DFT results

| crystal | symmetry | method | result |
|---|---|---|---|
| NaMgUCl$_{6}$ | P-31c, No. 163 | r²SCAN+U | electron density of states mass 9.9 m_e; effective density of conduction states at 300 K 7.8e+20 per cm³; distance to the next conduction band of its spin 0.00 eV; distance to the conduction bottom of the other spin 0.49 eV; hole density of states mass 33 m_e; effective density of valence states at 300 K 4.8e+21 per cm³ |
| Cs$_{2}$PuO$_{2}$Br$_{4}$ | C2/m, No. 12 | r²SCAN+rVV10 | electron density of states mass 8.1 m_e; effective density of conduction states at 300 K 5.8e+20 per cm³; distance to the next conduction band of its spin 0.18 eV; distance to the conduction bottom of the other spin 0.35 eV; hole mass 1.9 m_e; hole density of states mass 1.4 m_e |
| SrCd$_{3}$Br$_{8}$ | R-3m, No. 166 | r²SCAN+rVV10 | electron density of states mass 0.32 m_e; effective density of conduction states at 300 K 4.6e+18 per cm³; distance to the next conduction band 0.57 eV; hole mass 2.3 m_e; hole density of states mass 14 m_e; effective density of valence states at 300 K 1.3e+21 per cm³ |
| Sc(HPO4)(H2PO4)·H2O | P21/c | DFT (r2SCAN) | electron density of states mass 7.4 m_e; effective density of conduction states at 300 K 5e+20 per cm³; distance to the next conduction band 0.00 eV; hole mass 3.2 m_e; hole density of states mass 4.9 m_e; effective density of valence states at 300 K 2.8e+20 per cm³ |
| Ag$_{2}$CoTi$_{2}$S$_{6}$ | C2/m, No. 12 | DFT (r2SCAN) | electron density of states mass 2.8 m_e; effective density of conduction states at 300 K 1.2e+20 per cm³; distance to the next conduction band of its spin 0.00 eV; hole mass 4.1 m_e; hole density of states mass 3.9 m_e; effective density of valence states at 300 K 1.9e+20 per cm³ |
| Na$_{2}$SrZrF$_{8}$ | I-4, No. 82 | DFT (r2SCAN) | electron density of states mass 40 m_e; effective density of conduction states at 300 K 6.4e+21 per cm³; distance to the next conduction band 0.73 eV; hole mass 14 m_e; hole density of states mass 20 m_e; effective density of valence states at 300 K 2.3e+21 per cm³ |
| K$_{2}$BaPbF$_{8}$ | P2/m, No. 10 | DFT (r2SCAN) | electron density of states mass 1.6 m_e; effective density of conduction states at 300 K 5.1e+19 per cm³; distance to the next conduction band 4.48 eV; hole mass 6.8 m_e; hole density of states mass 15 m_e; effective density of valence states at 300 K 1.4e+21 per cm³ |
| CsRb$_{2}$At$_{3}$ | P-3m1, No. 164 | r²SCAN+rVV10 | electron density of states mass 0.29 m_e; effective density of conduction states at 300 K 3.9e+18 per cm³; distance to the next conduction band 1.23 eV; hole mass 2.3 m_e; hole density of states mass 3.8 m_e; effective density of valence states at 300 K 1.8e+20 per cm³ |
| PON$_{3}$F$_{2}$ | P-1, No. 2 | r²SCAN+rVV10 | electron density of states mass 13 m_e; effective density of conduction states at 300 K 1.2e+21 per cm³; distance to the next conduction band 0.00 eV; hole mass 8.7 m_e; hole density of states mass 9.0 m_e; effective density of valence states at 300 K 6.8e+20 per cm³ |
| Ac$_{6}$MoO$_{12}$ | R-3, No. 148 | DFT (r2SCAN) | electron density of states mass 12 m_e; effective density of conduction states at 300 K 9.8e+20 per cm³; distance to the next conduction band 0.05 eV; hole mass 5.9 m_e; hole density of states mass 14 m_e; effective density of valence states at 300 K 1.3e+21 per cm³ |
| SrZrV$_{2}$O$_{8}$ | C2/m, No. 12 | DFT (r2SCAN) | electron density of states mass 1.5 m_e; effective density of conduction states at 300 K 4.5e+19 per cm³; distance to the next conduction band 0.38 eV; hole mass 2.4 m_e; hole density of states mass 3.1 m_e; effective density of valence states at 300 K 1.4e+20 per cm³ |
| Cs2AgNdI6 | P-3m1 | r²SCAN+rVV10 | electron density of states mass 1.6 m_e; effective density of conduction states at 300 K 5.1e+19 per cm³; distance to the next conduction band 0.33 eV; hole mass 1.7 m_e; hole density of states mass 6.8 m_e; effective density of valence states at 300 K 4.4e+20 per cm³ |
| Ba$_{2}$P$_{2}$O$_{7}$ | Amm2, No. 38 | DFT (r2SCAN) | electron density of states mass 0.66 m_e; effective density of conduction states at 300 K 1.4e+19 per cm³; distance to the next conduction band 0.70 eV; hole mass 2.6 m_e; hole density of states mass 3.7 m_e; effective density of valence states at 300 K 1.8e+20 per cm³ |
| Cs$_{3}$SrMg$_{2}$Cl$_{9}$ | P-3m1, No. 164 | r²SCAN+rVV10 | electron density of states mass 0.40 m_e; effective density of conduction states at 300 K 6.4e+18 per cm³; distance to the next conduction band 0.80 eV; hole mass 2.4 m_e; hole density of states mass 8.5 m_e; effective density of valence states at 300 K 6.3e+20 per cm³ |
| Cs3Tl(SeO4)2 | P-3m1 | DFT (r2SCAN) | electron density of states mass 0.61 m_e; effective density of conduction states at 300 K 1.2e+19 per cm³; distance to the next conduction band 1.16 eV; hole mass 2.9 m_e; hole density of states mass 4.0 m_e; effective density of valence states at 300 K 2e+20 per cm³ |
| VBr$_{2}$ | P-3m1, No. 164 | r²SCAN+U+rVV10 | electron density of states mass 8.7 m_e; effective density of conduction states at 300 K 6.5e+20 per cm³; distance to the next conduction band of its spin 0.00 eV; hole mass 9.3 m_e; hole density of states mass 13 m_e; effective density of valence states at 300 K 1.2e+21 per cm³ |